With r²SCAN+rVV10, we obtain for La6SiSb2Se3 (space group C2/m) an absorptive part of the interband relative permittivity at 3 eV of 7.9 and an absorptive part of the interband relative permittivity at 5 eV of 7.9. Calculations on cubic Zr4CoGa12 (space group #229) with DFT-r2SCAN yield an absorptive part of the interband relative permittivity at 3 eV of 17 and an absorptive part of the interband relative permittivity at 5 eV of 12. Calculations on tetragonal MgPt5Ag2 (space group #139) with DFT-r2SCAN yield an absorptive part of the interband relative permittivity at 0.5 eV of 84, an absorptive part of the interband relative permittivity at 0.75 eV of 71, an absorptive part of the interband relative permittivity at 1 eV of 55, an absorptive part of the interband relative permittivity at 1.25 eV of 47, an absorptive part of the interband relative permittivity at 1.5 eV of 35 and an absorptive part of the interband relative permittivity at 2 eV of 25. Calculations on cubic TiMn4Sn (space group #216) with DFT-r2SCAN yield an absorptive part of the interband relative permittivity at 3 eV of 16 and an absorptive part of the interband relative permittivity at 5 eV of 8.9. Calculations on SrMg2PtZn (space group I4mm) with DFT-r2SCAN yield an absorptive part of the interband relative permittivity at 0.5 eV of 91, an absorptive part of the interband relative permittivity at 0.75 eV of 69, an absorptive part of the interband relative permittivity at 1 eV of 31, an absorptive part of the interband relative permittivity at 1.25 eV of 19, an absorptive part of the interband relative permittivity at 1.5 eV of 16 and an absorptive part of the interband relative permittivity at 2 eV of 12. With DFT-r2SCAN, we obtain for monoclinic BiSc4TeSe2 (space group #10) an absorptive part of the interband relative permittivity at 0.5 eV of 38, an absorptive part of the interband relative permittivity at 0.75 eV of 11, an absorptive part of the interband relative permittivity at 1 eV of 10, an absorptive part of the interband relative permittivity at 1.25 eV of 21, an absorptive part of the interband relative permittivity at 1.5 eV of 14 and an absorptive part of the interband relative permittivity at 2 eV of 8.4. Calculations on Ca2Cu2Ga (space group C2/c) with DFT-r2SCAN yield an absorptive part of the interband relative permittivity at 3 eV of 4.8 and an absorptive part of the interband relative permittivity at 5 eV of 5.3. Calculations on triclinic Ni2PtSe4 (space group #2) with DFT-r2SCAN yield an absorptive part of the interband relative permittivity at 0.5 eV of 41, an absorptive part of the interband relative permittivity at 0.75 eV of 38, an absorptive part of the interband relative permittivity at 1 eV of 31, an absorptive part of the interband relative permittivity at 1.25 eV of 25, an absorptive part of the interband relative permittivity at 1.5 eV of 22 and an absorptive part of the interband relative permittivity at 2 eV of 17. Calculations on Zr2Al (space group Cmcm) with DFT-r2SCAN yield an absorptive part of the interband relative permittivity at 0.5 eV of 69, an absorptive part of the interband relative permittivity at 0.75 eV of 48, an absorptive part of the interband relative permittivity at 1 eV of 40, an absorptive part of the interband relative permittivity at 1.25 eV of 37, an absorptive part of the interband relative permittivity at 1.5 eV of 30 and an absorptive part of the interband relative permittivity at 2 eV of 23. Calculations on tetragonal MgAg4Au4 (space group #139) with DFT-r2SCAN yield an absorptive part of the interband relative permittivity at 3 eV of 5.5 and an absorptive part of the interband relative permittivity at 5 eV of 4.0. With DFT-r2SCAN, we obtain for LaPt2Si3 (space group I4/mmm) an absorptive part of the interband relative permittivity at 3 eV of 13 and an absorptive part of the interband relative permittivity at 5 eV of 9.4. With DFT-r2SCAN, we obtain for Pd3Au3Al2 (space group P-62m) an absorptive part of the interband relative permittivity at 0.5 eV of 69, an absorptive part of the interband relative permittivity at 0.75 eV of 46, an absorptive part of the interband relative permittivity at 1 eV of 22, an absorptive part of the interband relative permittivity at 1.25 eV of 14, an absorptive part of the interband relative permittivity at 1.5 eV of 13 and an absorptive part of the interband relative permittivity at 2 eV of 8.4. Calculations on orthorhombic Sc3MgO (space group #63) with DFT-r2SCAN yield an absorptive part of the interband relative permittivity at 0.5 eV of 44, an absorptive part of the interband relative permittivity at 0.75 eV of 37, an absorptive part of the interband relative permittivity at 1 eV of 25, an absorptive part of the interband relative permittivity at 1.25 eV of 21, an absorptive part of the interband relative permittivity at 1.5 eV of 20 and an absorptive part of the interband relative permittivity at 2 eV of 12. Calculations on hexagonal SrIr2Ga9 (space group #191) with DFT-r2SCAN yield an absorptive part of the interband relative permittivity at 3 eV of 20 and an absorptive part of the interband relative permittivity at 5 eV of 7.5. Calculations on Co4Si (space group I4/m) with DFT-r2SCAN yield an absorptive part of the interband relative permittivity at 3 eV of 10 and an absorptive part of the interband relative permittivity at 5 eV of 6.0. Calculations on Sc3Ir2PdSn3 (space group P-62m) with DFT-r2SCAN yield an absorptive part of the interband relative permittivity at 3 eV of 20 and an absorptive part of the interband relative permittivity at 5 eV of 10. Calculations on orthorhombic YbNiGa (space group #62) with DFT-r2SCAN yield an absorptive part of the interband relative permittivity at 3 eV of 10 and an absorptive part of the interband relative permittivity at 5 eV of 5.0. Calculations on orthorhombic Ti3RhN (space group #63) with DFT-r2SCAN yield an absorptive part of the interband relative permittivity at 0.5 eV of 63, an absorptive part of the interband relative permittivity at 0.75 eV of 57, an absorptive part of the interband relative permittivity at 1 eV of 45, an absorptive part of the interband relative permittivity at 1.25 eV of 40, an absorptive part of the interband relative permittivity at 1.5 eV of 29 and an absorptive part of the interband relative permittivity at 2 eV of 24. Calculations on tetragonal Y2RuIr3Ge4 (space group #115) with DFT-r2SCAN yield an absorptive part of the interband relative permittivity at 0.5 eV of 64, an absorptive part of the interband relative permittivity at 0.75 eV of 34, an absorptive part of the interband relative permittivity at 1 eV of 32, an absorptive part of the interband relative permittivity at 1.25 eV of 27, an absorptive part of the interband relative permittivity at 1.5 eV of 17 and an absorptive part of the interband relative permittivity at 2 eV of 16. Calculations on rhombohedral PdTi3Se6 (space group #148) with DFT-r2SCAN yield an absorptive part of the interband relative permittivity at 0.5 eV of 31, an absorptive part of the interband relative permittivity at 0.75 eV of 30, an absorptive part of the interband relative permittivity at 1 eV of 21, an absorptive part of the interband relative permittivity at 1.25 eV of 12, an absorptive part of the interband relative permittivity at 1.5 eV of 12 and an absorptive part of the interband relative permittivity at 2 eV of 12. Calculations on tetragonal NiPd2Zn4 (space group #139) with DFT-r2SCAN yield an absorptive part of the interband relative permittivity at 0.5 eV of 66, an absorptive part of the interband relative permittivity at 0.75 eV of 28, an absorptive part of the interband relative permittivity at 1 eV of 16, an absorptive part of the interband relative permittivity at 1.25 eV of 15, an absorptive part of the interband relative permittivity at 1.5 eV of 16 and an absorptive part of the interband relative permittivity at 2 eV of 13. With DFT-r2SCAN, we obtain for tetragonal BaAuIn2Sn (space group #107) an absorptive part of the interband relative permittivity at 3 eV of 12 and an absorptive part of the interband relative permittivity at 5 eV of 4.6. With DFT-r2SCAN, we obtain for orthorhombic La3Ge3Si2 (space group #63) an absorptive part of the interband relative permittivity at 0.5 eV of 76, an absorptive part of the interband relative permittivity at 0.75 eV of 55, an absorptive part of the interband relative permittivity at 1 eV of 36, an absorptive part of the interband relative permittivity at 1.25 eV of 32, an absorptive part of the interband relative permittivity at 1.5 eV of 27 and an absorptive part of the interband relative permittivity at 2 eV of 16. With DFT-r2SCAN, we obtain for orthorhombic Pd2IrSe2 (space group #72) an absorptive part of the interband relative permittivity at 0.5 eV of 31, an absorptive part of the interband relative permittivity at 0.75 eV of 35, an absorptive part of the interband relative permittivity at 1 eV of 25, an absorptive part of the interband relative permittivity at 1.25 eV of 26, an absorptive part of the interband relative permittivity at 1.5 eV of 23 and an absorptive part of the interband relative permittivity at 2 eV of 19. Calculations on BaPt2Ge (space group Pnma) with DFT-r2SCAN yield an absorptive part of the interband relative permittivity at 0.5 eV of 18, an absorptive part of the interband relative permittivity at 0.75 eV of 34, an absorptive part of the interband relative permittivity at 1 eV of 36, an absorptive part of the interband relative permittivity at 1.25 eV of 24, an absorptive part of the interband relative permittivity at 1.5 eV of 24 and an absorptive part of the interband relative permittivity at 2 eV of 22. Calculations on orthorhombic ScHf2Co (space group #62) with DFT-r2SCAN yield an absorptive part of the interband relative permittivity at 3 eV of 14 and an absorptive part of the interband relative permittivity at 5 eV of 7.5. Calculations on monoclinic Pd8AuIn2 (space group #12) with DFT-r2SCAN yield an absorptive part of the interband relative permittivity at 0.5 eV of 63, an absorptive part of the interband relative permittivity at 0.75 eV of 59, an absorptive part of the interband relative permittivity at 1 eV of 36, an absorptive part of the interband relative permittivity at 1.25 eV of 28, an absorptive part of the interband relative permittivity at 1.5 eV of 24 and an absorptive part of the interband relative permittivity at 2 eV of 17. With DFT-r2SCAN, we obtain for Mg6RhAu2 (space group P-3m1) an absorptive part of the interband relative permittivity at 3 eV of 7.9 and an absorptive part of the interband relative permittivity at 5 eV of 3.3. With DFT-r2SCAN, we obtain for tetragonal YGaSi (space group #109) an absorptive part of the interband relative permittivity at 3 eV of 13 and an absorptive part of the interband relative permittivity at 5 eV of 9.7. With DFT-r2SCAN, we obtain for orthorhombic V2RhIr5 (space group #38) an absorptive part of the interband relative permittivity at 3 eV of 35 and an absorptive part of the interband relative permittivity at 5 eV of 11. With DFT-r2SCAN, we obtain for tetragonal YTa2Fe2 (space group #139) an absorptive part of the interband relative permittivity at 0.5 eV of 43, an absorptive part of the interband relative permittivity at 0.75 eV of 41, an absorptive part of the interband relative permittivity at 1 eV of 34, an absorptive part of the interband relative permittivity at 1.25 eV of 29, an absorptive part of the interband relative permittivity at 1.5 eV of 26 and an absorptive part of the interband relative permittivity at 2 eV of 22. Calculations on tetragonal Zr9Pd11 (space group #87) with DFT-r2SCAN yield an absorptive part of the interband relative permittivity at 3 eV of 12 and an absorptive part of the interband relative permittivity at 5 eV of 11.